1. C4H6O2 (space group P21/c), at 1.5 GPa: RS-DDH theoretical band-gap energy 8.98 eV